CsCrBr$_{2}$Cl in #9 / r2SCAN+rVV10 / energy of formation -1.6 eV/atom
BaCd(CO$_{3}$)F$_{2}$ in #176 / r2SCAN / energy of formation -2.5 eV/atom
EuCuAs in #194 / r2SCAN+rVV10 / energy of formation -1.0 eV/atom
Na$_{4}$P$_{2}$S$_{6}$ in #12 / r2SCANh / energy of formation -1.0 eV/atom
DyTaO$_{4}$ in #15 / HSE06 / energy of formation -3.4 eV/atom
LiRuF4 in P21/c / r2SCAN / energy of formation -2.3 eV/atom
CsCaCl3 in Cmcm / r2SCAN+rVV10 / energy of formation -2.7 eV/atom
GdPd2Hg in Fm-3m / PBE / energy of formation -0.7 eV/atom